DFT results

isolated Ti atom on substrate-free 1T-HfS2 single layer with a cross-layer S vacancy pair on nearest-neighbour top and bottom sites was studied in RPBE on r²SCAN+rVV10 geometries (remark: the same calculation in r2SCAN+rVV10 missed its lab check; the highest hop lies on one face, not in the crossing), where its energy relative to the free atom (at the transition state for passing through) equals -2.59 eV and its energy relative to an adatom on the pristine sheet (at the transition state for passing through) equals 1.48 eV.
Within HSE06 on r²SCAN+rVV10 geometries, boron-doped wurtzite AlN (16.7% of cation sites) with dopants only in alternate basal planes (mechanically free, Al40B8N48 cell, lowest of the unconstrained pathways found for reversing the polarization of 48 formula units) (remark: not checked against measurements) is found to have a switching barrier of 78.6 meV per formula unit.
An O atom (bonded to 3 In and 1 Zn; 2.65 Å from the defect) at interstitial H (charge -1; as H on metal; nearest metals In at 2.0 Å, In at 2.0 Å, Zn at 2.4 Å, Zn at 2.9 Å and In at 3.1 Å) in InGaZnO4 in a low-density amorphous state at 5.53 g/cm³ was studied in LAK on r²SCAN geometries (remark: such values missed their lab check; a learned potential made the glass; usually not the lowest form at this charge), where its quadrupole coupling C_Q of ¹⁷O equals 1.83 MHz.
an O vacancy near the interface of monoclinic HfO2(001) on amorphous SiO2 (distance from interface 2 into m-HfO2: 2.6 Å, site bonded to 4 hafnium atoms) was studied in HSE06 (remark: one site in one model; this method missed its lab check), where its isotropic Hf-177 hyperfine coupling of the atom with the most spin (charge state +1) equals 58.3 MHz.
substitutional point defect Ni_N in an unsupported h-BN monolayer was studied in dielectric-dependent range-separated hybrid r²SCAN, where its most stable charge with Fermi level in mid gap equals 0.00 e, its highest stable charge equals 1 e and its lowest stable charge equals -1 e.
an O vacancy near the interface of amorphous SiO2 on amorphous InGaZnO4 (6.4 Å into the amorphous InGaZnO4 from interface 1, total charge 0, reaction: the O vacancy + H2 → 2 H on its cations) was studied in RPBE (remark: one path at one site in one model; may include a change elsewhere in the stack; not checked against measurements), where its reverse barrier equals 0.95 eV.
Within HSE06 on r²SCAN geometries, an O atom (bonded to 2 In and 1 Ga; 3.89 Å from the defect) at an O vacancy holding two H (charge +2; as one H on metal and a hydroxyl; the missing O was bonded to 1 In and 3 Zn; nearest metals Zn at 1.8 Å, In at 2.0 Å, Zn at 2.4 Å, Zn at 2.4 Å and In at 3.6 Å) in a-InGaZnO (In:Ga:Zn = 5:1:6) (remark: such values missed their lab check; a learned potential made the glass; includes a lasting rearrangement of the glass) is found to have a quadrupole coupling C_Q of ¹⁷O of 2.52 MHz.
the adsorbate cyclo[C(CH2CH3)CH2CH2CH2CH2] on a NiSi(111) slab with Ni and Si both in the terminating layer was studied in r²SCAN+rVV10//rev-vdW-DF2 (remark: the same calculation in rev-vdW-DF2 missed its lab check), where its formation energy (against CH4(g) and H2(g)) equals 4.57 eV.
Within optB88-vdW//rev-vdW-DF2, loss of one Br atom from adsorbed Al(CH3)2Br to the surface, forming Al(CH3)2* and Br*, on Al-terminated Al3Ta(110) (remark: this method puts whole depositions too far uphill) is found to have a reaction energy (each species adsorbed separately) of 0.33 eV.
monolayer H-MoTe2 on a polar monolayer of CuInP2S6 (√3×√3 on 1×1 cells, rotated by 30°, the polar layer strained to fit, the polar layer's dipole away from H-MoTe2, which lies on its side without the Cu) was studied in optB86b-vdW (remark: not checked against measurements), where its interlayer binding energy equals 22.52 meV/Å², its interlayer spacing between the facing atomic planes equals 3.290 Å and its electrostatic potential step (vacuum above minus below) equals -0.343 V.
A C atom (in a molecule with no bond to the surface; bonded to H and 2 C) of intact adsorbed acetylacetone (enol) on α-cristobalite SiO2(101) with 2.4 OSiMe3 and 2.4 OH per nm² (coverage 0.61 per nm²) was studied in HSE06 ΔSCF on r²SCAN+rVV10 geometries (remark: its lab check passed, but had no case like this; one of several forms of this termination; at best metastable, as a reacted form is lower), where its core-level C 1s binding energy (from the vacuum level of the adsorbate-free surface, calibrated to one measured line) equals 289.83 eV.
Within rev-vdW-DF2//r²SCAN+rVV10, the ligand transfer F* + AlCl(CH3)2 → CH3* + AlFCl(CH3), which hands CH3 to a top Hf atom (originally bonded to 5 F and 3 O; already with 2 CH3 in place of as many F) on F-terminated m-HfO2(-111) (18.3 F nm⁻²) (1.31 nm² slab cell) (remark: not checked against measurements; a surface atom is also pulled from its site; the starting surface has a lower form; the surface is metastable, as it has a lower form) is found to have a reaction energy (from the separated reactants to the separated products) of 0.77 eV, a reaction energy (from the separated reactants to the adsorbed products, before desorption) of -1.06 eV and a desorption energy of the gaseous product of 1.83 eV.
An O atom (bonded to 1 In, 1 Ga and 1 Zn; to 2 In, 1 Ga and 1 Zn without the defect; 2.92 Å from the defect) at an O vacancy holding one H (charge -1; as H on metal; the missing O was bonded to 1 In and 2 Ga; nearest metals In at 1.6 Å, Ga at 1.7 Å, Ga at 2.0 Å, Zn at 3.4 Å and In at 3.8 Å) in a-InGaZnO (In:Ga:Zn = 1:2:1) was studied in r2SCAN (remark: not checked against measurements; a learned potential made the glass; metals trap two of the electrons, and in HSE06 such forms are almost never as stable as charge +1; without the cell's charged background, about 0.2 eV higher per unit of positive charge; with the core hole its sign may differ), where its initial-state O 1s binding-energy shift (relative to its element's mean in the defect-free film) equals 0.15 eV and its initial-state O 1s binding-energy shift (relative to the same atom without the defect) equals -0.26 eV.
Within LDA, Si-doped wurtzite AlN with Si on 12.5% of cation sites and charge-compensating vacancies on 4.17% of cation sites (no applied stress, one quasirandom Al40Si6N48 supercell, single-domain homogeneous reversal by way of the h-BN-type structure) (remark: the same calculation in r2SCAN+rVV10 missed its lab check; real films switch at far lower fields) is found to have an intrinsic coercive field from the path's steepest slope (forward) of 27.1 MV/cm and an intrinsic coercive field from the path's steepest slope (backward) of 25.9 MV/cm.
CH3O* → HCHO* + H* on Rh(211) was studied in r²SCAN+rVV10//rev-vdW-DF2 (remark: the same calculation in rev-vdW-DF2 missed its lab check; the slab's lower magnetic state isn't used), where its activation barrier from the adsorbed reactant equals 0.61 eV.
Within harmonic transition-state theory on r²SCAN+rVV10//rev-vdW-DF2, the reaction (Cp)* → cyclo[CCHCHCHCH]* + H* on Si-terminated CoSi2(111) precovered with 16.1 Si per nm² (1.12 nm² cell) (remark: the same calculation in rev-vdW-DF2 missed its lab check on clean surfaces' barriers; the barrier may be too high, as the path starts above the reactants' lowest state) is found to have a log10 of the forward rate constant in s⁻¹ (200 °C) of -1.9, a log10 of the forward rate constant in s⁻¹ (300 °C) of 0.9, a log10 of the forward rate constant in s⁻¹ (400 °C) of 2.9 and a log10 of the backward rate constant in s⁻¹ (300 °C, per site at unit coverages) of 2.3.
cleavage of a bond to I in SiI2N(C(CH3)(NCH3))(CH3)* forming SiIN(C(CH3)(NCH3))(CH3)* and I* on δ-Ni2Si(100) with Ni termination (lattice constants b < a < c) was studied in RPBE//rev-vdW-DF2, where its activation barrier from the adsorbed reactant equals 0.11 eV.
A C atom (bonded to 2 H, C and S) of intact adsorbed BuSH on bare Si(100), with buckled dimers (p(2×2)) (coverage 0.85 per nm²) was studied in PBEsol ΔSCF on r²SCAN+rVV10 geometries (remark: not checked against measurements; less sure, as electrons probably drifted into a level that the hole pulls down), where its core-level C 1s binding-energy shift (relative to C bonded to 2 H, C and S in gaseous BuSH) equals -0.83 eV.
Mg-doped layered hexagonal ZnO (66.7% of cation sites, layers held flat) (in-plane cell vectors of the wurtzite phase's (0001) plane scaled by +1% biaxial strain, one special quasi-random Mg32Zn16O48 cell) was studied in HSE06 on r²SCAN+rVV10 geometries (remark: not checked against measurements), where its energy relative to the wurtzite film equals 113.2 meV per formula unit.
Within transition-state theory on optB88-vdW//r²SCAN+rVV10, the reaction [C5H9O2]* + MoO2Cl2 → Cl* + [C5H9O2]MoO2Cl at a full inhibitor layer of pivalic acid (bound by tBuCOOH + NH2* → C5H9O2* + NH3; 3.4 per nm²), less one molecule per cell, on a-Si3N4 slab terminated by NH2 (4.3 nm⁻²) and NH (4.3 nm⁻²) (1.16 nm² surface unit cell, gas-phase pressure of 10 Pa) (remark: not checked against measurements; from a constrained structure, not a true saddle; its edge-sharing tetrahedra may be unusually reactive; one patch of a glass that a learned potential made; the slab has a lower form; with estimated vibrations) is found to have a log10 of the net rate per site in s⁻¹, ignoring competing reactions (250 °C) of -4.6, a log10 of the net rate per site in s⁻¹, ignoring competing reactions (400 °C) of -4.0 and a log10 of the net rate per site in s⁻¹, ignoring competing reactions (550 °C) of -3.6.
Within optB88-vdW//rev-vdW-DF2, BH2F adsorbed on the Mo (321) facet (remark: the same calculation in rev-vdW-DF2 missed its lab check on binding energies) is found to have a harmonic free energy of adsorption at 10 Pa (200 °C) of -0.68 eV, a harmonic free energy of adsorption at 10 Pa (300 °C) of -0.42 eV and a harmonic free energy of adsorption at 10 Pa (400 °C) of -0.18 eV.
Within r2SCAN, an In atom (bonded to 4 O and 2 H; to 6 O without the defect; 1.84 Å from the defect) at an O vacancy holding two H (charge 0; as two H on metals; the missing O was bonded to 4 In; nearest metals In at 1.8 Å, In at 2.4 Å, In at 2.5 Å, In at 3.1 Å and In at 3.7 Å) in amorphous In2O3 (remark: such values missed their lab check, which had only other elements; a learned potential made the glass) is found to have a quadrupole coupling C_Q of ¹¹⁵In of -236 MHz and a field-gradient asymmetry η of 0.82.
Within ωB97M-V/C-PCM//B3LYP-D4, the aqueous reaction SiF2(NH2)(NHSiH3) + H3PO4 → SiH3(NH2) + SiF2(NH2)(OP(O)(OH)2) (undissociated molecules at 1 mol/L in pure water, no explicit solvent) (remark: checked against only a few measurements) is found to have a Gibbs energy of reaction at 25 °C of -22.7 kJ/mol.
Within ωB97M-V//ωB97X-D3(BJ), gaseous Rh(SiH3) (name: (silyl)rhodium) is found to have a Rh 5s share of the extra electron's orbital in the relaxed anion of 45 %, a Rh 4d share of the extra electron's orbital in the relaxed anion of 41 %, a Si 3p share of the extra electron's orbital in the relaxed anion of 13 % and a root-mean-square radius of the extra electron's orbital in the relaxed anion of 1.9 Å.